PBEsol gives Mo2N (dimolybdenum nitride) (space group R-3m) a density of states within about 0.2 eV of the Fermi energy of 0.574 states/eV per atom and an avg. Fermi velocity vF of 4.096 10⁵ m/s.
LDA gives L12 Pd3Fe (space group Pm-3m) a density of states within about 0.2 eV of the Fermi energy of 0.946 states/eV per atom, a spin polarisation in the vicinity of the Fermi level of -47.85 % and a maximum spin magnetic moment on a single atom of 3.248 Bohr magnetons. In the lab, it shows an ordered moment of 2.72 μB (Cu3Au type, for Fe, ordered state).
r2SCAN gives a (11-20)-oriented surface of SrZnAlSi2 (space group P3m1) (8.3 Å slab) a density of states within about 0.2 eV of the Fermi energy of 0.530 states/eV per atom.
PW91 predicts that a film with its surfaces parallel to the (010) planes of AgAl3 (~12 Å slab cut parallel to {110} of the cubic parent structure, with Cu occupying the outermost Ag sites) (remark: doubtful) has a density of states within about 0.2 eV of the Fermi energy of 0.488 states/eV per atom.
PBE predicts that a (11-20)-oriented surface of Ti2AlC MAX phase (space group P6_3/mmc) (7.7 Å slab) has a density of states within about 0.2 eV of the Fermi energy of 0.836 states/eV per atom.
PBEsol gives a (100)-oriented surface of MgAlB4 (space group Immm) (9.1 Å slab) a density of states within about 0.2 eV of the Fermi energy of 0.193 states/eV per atom.
PBEsol gives a (001)-oriented surface of rock-salt cerium monotelluride (12.5 Å slab) a density of states within about 0.2 eV of the Fermi energy of 3.834 states/eV per atom, a spin polarisation in the vicinity of the Fermi level of 77.30 % and a maximum spin magnetic moment on a single atom of 1.003 Bohr magnetons.
LDA+SOC gives a (110)-oriented surface of α-tungsten (8.9 Å slab) a density of states within about 0.2 eV of the Fermi energy of 0.738 states/eV per atom.
PBE predicts that a (100)-oriented surface of LaPdGa3 (space group I-4m2) (8.5 Å slab) has a density of states within about 0.2 eV of the Fermi energy of 0.393 states/eV per atom.
PBEsol gives the (010) surface of MoPt2 (space group Immm) (7.9 Å film) a density of states within about 0.2 eV of the Fermi energy of 0.984 states/eV per atom.
rev-vdW-DF2 predicts that an atomically thin sheet of VGe2As (space group R3m) (3 ML) has a density of states within about 0.2 eV of the Fermi energy of 0.573 states/eV per atom.
r2SCAN predicts that orthorhombic palladium monosilicide has a density of states within about 0.2 eV of the Fermi energy of 0.270 states/eV per atom.
LDA gives AgCuSn (space group I4/mmm) a density of states within about 0.2 eV of the Fermi energy of 0.321 states/eV per atom.
PBEsol gives a (001)-oriented surface of Ti3CN2 (space group I4/mmm) (6.4 Å slab) a density of states within about 0.2 eV of the Fermi energy of 0.313 states/eV per atom.
LDA gives the (110) surface of MnCuZn2 (space group P4/mmm) (3.8 Å film) a density of states within about 0.2 eV of the Fermi energy of 0.667 states/eV per atom, a spin polarisation in the vicinity of the Fermi level of -56.78 % and a maximum spin magnetic moment on a single atom of 3.779 Bohr magnetons.
LDA gives a (11-20)-oriented surface of ordered Ta0.5Nb0.5C (space group P-6m2) (6.0 Å slab) a density of states within about 0.2 eV of the Fermi energy of 0.458 states/eV per atom.
r2SCAN predicts that a film with its surfaces parallel to the (111) planes of Au (gold) (approx. thickness 12 Å, Pt instead of the outermost Au) (remark: doubtful) has a density of states within about 0.2 eV of the Fermi energy of 0.476 states/eV per atom.
RPBE predicts that R8 Ge (space group R-3) has a density of states within about 0.2 eV of the Fermi energy of 0.110 states/eV per atom.
PBEsol predicts that a (110)-oriented surface of NbSb2 (niobium diantimonide) (space group C2/m) (10.0 Å slab) has a density of states within about 0.2 eV of the Fermi energy of 0.479 states/eV per atom.
WC gives a (110)-oriented surface of TiVCN (space group P4/mmm) (10.4 Å slab) a density of states within about 0.2 eV of the Fermi energy of 0.586 states/eV per atom.
PBEsol predicts that a (101)-oriented surface of θ-Al2Cu (3.8 Å slab) has a density of states within about 0.2 eV of the Fermi energy of 0.526 states/eV per atom.
PBE+SOC predicts that a (0001) film of Zr (about 8 Å thick, with Ta for the outermost Zr) has a density of states within about 0.2 eV of the Fermi energy of 1.611 states/eV per atom.
PBEsol predicts that lithium-intercalated graphite (LiC6) has a density of states within about 0.2 eV of the Fermi energy of 0.159 states/eV per atom.
PBE gives Mn (manganese metal) (space group Fm-3m) (remark: doubtful) a density of states within about 0.2 eV of the Fermi energy of 1.485 states/eV per atom and an avg. Fermi velocity vF of 3.981 10⁵ m/s.
PBEsol gives Os4Cd3Si3 (space group C2/m) a density of states within about 0.2 eV of the Fermi energy of 0.722 states/eV per atom.
PBEsol gives the (100) surface of TaMoGe2Si2 (space group C2/m) (8.1 Å film) a density of states within about 0.2 eV of the Fermi energy of 0.598 states/eV per atom.
PBEsol gives a (100)-oriented surface of Sr2FeO3Cl (space group P4/nmm) (5.8 Å slab) (remark: not the ground state) a density of states within about 0.2 eV of the Fermi energy of 0.198 states/eV per atom.
PBE gives a (100)-oriented surface of CrCS (space group Pmn2_1) (5.8 Å slab) (remark: doubtful) a density of states within about 0.2 eV of the Fermi energy of 0.723 states/eV per atom.
LDA predicts that 1T-titanium diselenide has a density of states within about 0.2 eV of the Fermi energy of 0.330 states/eV per atom and an avg. Fermi velocity vF of 4.270 10⁵ m/s.
PBE predicts that an atomically thin sheet of YCl (yttrium monochloride) (space group R-3m) (1L nanosheet) has a density of states within about 0.2 eV of the Fermi energy of 1.584 states/eV per atom.
PBEsol gives IrCo3Ni2 (space group P-3m1) a density of states within about 0.2 eV of the Fermi energy of 1.300 states/eV per atom, a spin polarisation in the vicinity of the Fermi level of -45.77 % and a maximum spin magnetic moment on a single atom of 1.751 Bohr magnetons.
PBEsol predicts that a (110)-oriented surface of ordered Cs0.5K0.5 (space group P4/mmm) (12.2 Å slab) (remark: doubtful) has a density of states within about 0.2 eV of the Fermi energy of 0.935 states/eV per atom.